Calculated properties

InNi₂Zr₂ (space group #127) was studied in PET-OMat-S (machine-learned potential), where its formation energy from the elements equals -0.52 eV per atom.
BiSb₅Te₆ (space group #156) (+2.4% biaxial strain in the (0001) plane, other dimensions held) was studied in PBE+D3(BJ), where its avg. NN distance r_NN equals 3.065 angstrom, its shortest Te nearest-neighbour distance equals 3.042 angstrom and its maximum distance from Te to its first-shell neighbors equals 3.482 angstrom.
BiAg₄ (space group #68) was studied in DFT-PBEsol, where its mean density of states in a window of roughly ±0.2 eV centred on E_F equals 0.325 states/eV per atom.
TiWRu2 (space group P4/mmm) was studied in DFT (LDA), where its mean density of states in a window of roughly ±0.2 eV centred on E_F equals 0.723 states/eV per atom and its average v_F equals 4.522 10⁵ m/s.